Simulation summary

crystal  system  method  remark  X-ray absorption cross-section σ at O K-edge peak 1 of 3 [Mb]  oxygen K-edge photoabsorption cross section at peak 2 of 3 [Mb]  σ_abs at the 3rd of 3 O K-edge peaks [Mb]
a-InGaZnO4 cooled at a rate of 3 × 10¹² K/s  O atom (neighbours Zn at 1.99 Å (which has 4 O), Zn at 2.00 Å (4 O), Ga at 2.06 Å (5 O), In at 2.25 Å (5 O); 2.3 Å from the defect) at an O vacancy (charge +2; the missing O was bonded to 1 In, 1 Ga and 2 Zn; nearest metals Zn at 1.8 Å, Zn at 1.8 Å, Ga at 2.7 Å, In at 3.0 Å and Zn at 3.0 Å), 1 eV broadening applied, energy calibrant: measured ZnO peak  r2SCAN with a full core hole  not checked against measurements; a learned potential made the glass; includes a lasting rearrangement of the glass  1.14  0.97  0.51